DFT results

With scalar-relativistic PBE0, we obtain for the S + Ru system (two neutral atoms in free space) (lowest electronic state found, classical scattering by the repulsive part of the potential, by centre-of-mass energy) (remark: not checked against measurements) a momentum-transfer cross section (at 100 eV) of 3.64 Å², a momentum-transfer cross section (at 300 eV) of 2.32 Å², a momentum-transfer cross section (at 1000 eV) of 1.20 Å² and a momentum-transfer cross section (at 3000 eV) of 0.581 Å². Calculations on the Li + Ag system (two neutral atoms in free space) (lowest electronic state found, classical scattering by the repulsive part of the potential, by centre-of-mass energy) with scalar-relativistic CCSD(T) (remark: not checked against measurements) yield a momentum-transfer cross section (at 100 eV) of 2.02 Å², a momentum-transfer cross section (at 300 eV) of 1.05 Å², a momentum-transfer cross section (at 1000 eV) of 0.455 Å² and a momentum-transfer cross section (at 3000 eV) of 0.182 Å². Calculations on the P + Mn system (two neutral atoms in free space) (lowest electronic state found, classical scattering by the repulsive part of the potential, by centre-of-mass energy) with scalar-relativistic CCSD(T) (remark: not checked against measurements; a point of its curve is missing) yield a momentum-transfer cross section (at 100 eV) of 3.00 Å², a momentum-transfer cross section (at 300 eV) of 1.80 Å², a momentum-transfer cross section (at 1000 eV) of 0.871 Å² and a momentum-transfer cross section (at 3000 eV) of 0.395 Å². With scalar-relativistic MP2, we obtain for the Co + Rb system (two neutral atoms in free space) (lowest electronic state found, classical scattering by the repulsive part of the potential, by centre-of-mass energy) (remark: not checked against measurements; far from CCSD(T), as second order isn't enough) a momentum-transfer cross section (at 100 eV) of 3.63 Å², a momentum-transfer cross section (at 300 eV) of 2.34 Å², a momentum-transfer cross section (at 1000 eV) of 1.33 Å² and a momentum-transfer cross section (at 3000 eV) of 0.678 Å². Calculations on the Ga + Ba system (two neutral atoms in free space) (lowest electronic state found, classical scattering by the repulsive part of the potential, by centre-of-mass energy) with scalar-relativistic PBE0 (remark: not checked against measurements) yield a momentum-transfer cross section (at 100 eV) of 4.94 Å², a momentum-transfer cross section (at 300 eV) of 3.01 Å², a momentum-transfer cross section (at 1000 eV) of 1.67 Å² and a momentum-transfer cross section (at 3000 eV) of 0.880 Å². Calculations on the Cl + Y system (two neutral atoms in free space) (lowest electronic state found, classical scattering by the repulsive part of the potential, by centre-of-mass energy) with scalar-relativistic MP2 (remark: not checked against measurements; less sure, as one determinant describes the pair poorly) yield a momentum-transfer cross section (at 100 eV) of 4.18 Å², a momentum-transfer cross section (at 300 eV) of 2.47 Å², a momentum-transfer cross section (at 1000 eV) of 1.19 Å² and a momentum-transfer cross section (at 3000 eV) of 0.569 Å². With scalar-relativistic MP2, we obtain for the Br + Rh system (two neutral atoms in free space) (lowest electronic state found, classical scattering by the repulsive part of the potential, by centre-of-mass energy) (remark: not checked against measurements) a momentum-transfer cross section (at 100 eV) of 4.47 Å², a momentum-transfer cross section (at 300 eV) of 2.94 Å², a momentum-transfer cross section (at 1000 eV) of 1.62 Å² and a momentum-transfer cross section (at 3000 eV) of 0.851 Å². Calculations on the F + Rh system (two neutral atoms in free space) (lowest electronic state found, classical scattering by the repulsive part of the potential, by centre-of-mass energy) with scalar-relativistic CCSD(T) (remark: not checked against measurements) yield a momentum-transfer cross section (at 100 eV) of 2.77 Å², a momentum-transfer cross section (at 300 eV) of 1.67 Å², a momentum-transfer cross section (at 1000 eV) of 0.868 Å² and a momentum-transfer cross section (at 3000 eV) of 0.404 Å². Calculations on the Sn + Pb system (two neutral atoms in free space) (lowest electronic state found, classical scattering by the repulsive part of the potential, by centre-of-mass energy) with scalar-relativistic LDA (remark: not checked against measurements) yield a momentum-transfer cross section (at 100 eV) of 5.80 Å², a momentum-transfer cross section (at 300 eV) of 3.89 Å², a momentum-transfer cross section (at 1000 eV) of 2.28 Å² and a momentum-transfer cross section (at 3000 eV) of 1.28 Å². Calculations on an isolated pair of neutral Na and K atoms (lowest electronic state found, classical scattering by the repulsive part of the potential, by centre-of-mass energy) with scalar-relativistic LDA (remark: not checked against measurements) yield a momentum-transfer cross section (at 100 eV) of 2.88 Å², a momentum-transfer cross section (at 300 eV) of 1.47 Å², a momentum-transfer cross section (at 1000 eV) of 0.679 Å² and a momentum-transfer cross section (at 3000 eV) of 0.276 Å². With scalar-relativistic MP2, we obtain for an isolated pair of neutral Al and Ba atoms (lowest electronic state found, classical scattering by the repulsive part of the potential, by centre-of-mass energy) (remark: not checked against measurements) a momentum-transfer cross section (at 100 eV) of 4.63 Å², a momentum-transfer cross section (at 300 eV) of 2.54 Å² and a momentum-transfer cross section (at 1000 eV) of 1.25 Å². With scalar-relativistic r²SCAN, we obtain for the N + Sc system (two neutral atoms in free space) (lowest electronic state found, classical scattering by the repulsive part of the potential, by centre-of-mass energy) (remark: not checked against measurements) a momentum-transfer cross section (at 100 eV) of 1.97 Å².